According to at 0 K, r2SCAN, monoclinic AlF<sub>4</sub>K (Cm) has a max. clamped EO coefficient r<sub>ij</sub> of 1.38 pm/V, a clamped Pockels figure of merit n³r maximised over direction of 3.5 pm/V and a max. n³r^S/ε (ε parallel to the field) of 0.56 pm/V.

According to r2SCAN with spin-orbit coupling, rhombohedral H<sub>2</sub>PbRb<sub>2</sub>Sn (R3m) has a r2SCAN spin splitting at the valence band maximum of 0.000 meV, a r2SCAN Rashba coefficient α<sub>R</sub> at the valence band maximum of 0.10 eV Å, a conduction-band-edge spin splitting calculated with r²SCAN of 39 meV, a Rashba parameter at the conduction band minimum (r2SCAN) of 3.14 eV Å and a proportion of conduction band edge spin polarization along one axis, r2SCAN meta-GGA of 50 %.

According to r2SCAN+rVV10, cubic CuTeTl (P2<sub>1</sub>3) has an E<sub>form</sub> of -0.15 eV atom⁻¹.

According to DFT (PBEsol), Cs₂LiAlCl₆ (cesium lithium aluminum chloride) (Fm3̄m) has a static dielectric constant of 16.3.

At the DD-r2SCANH with spin-orbit coupling level, rhombohedral Br<sub>9</sub>Cl<sub>3</sub>Cs<sub>4</sub> (R3m) shows a calculated energy gap of 4.23 eV.

According to HSE06 hybrid DFT, orthorhombic AuKS (Pmma) has a calculated minimum vertical gap between the valence and conduction bands of 2.06 eV.

At the r2SCAN+rVV10 level, hexagonal AsCsHg (P6<sub>3</sub>/mmc) shows an E<sub>form</sub> of -0.46 eV atom⁻¹.

At the r2SCAN meta-GGA level, NASICON-type As<sub>3</sub>NaO<sub>12</sub>Ti<sub>2</sub> shows a ρ<sub>calc</sub> of 3.52 g/cm³, an energy relative to competing phases of -11 meV/atom and an energy of cohesion of 5.02 eV atom⁻¹.

At the DD-RSH-CAM with spin-orbit coupling level, orthorhombic HInS<sub>2</sub> (Pmn2<sub>1</sub>) shows a calculated energy gap of 2.22 eV.

According to r2SCAN meta-GGA, cubic F<sub>6</sub>HgTaTl (F-43m) has a net spin moment of 0.00 μB/atom.

At the r2SCAN+rVV10 level, BaPr4Pt5 (Cmcm) (remark: 4f levels left out) shows a calculated energy gap of 0.00 eV.

According to r2SCAN+rVV10, for the best-conducting or the mean polarisation, orthorhombic AlTe<sub>5</sub>Tl<sub>2</sub>Zn (Imm2) has a lowest plasmon energy for the most conductive or the average polarisation of 13.14 eV.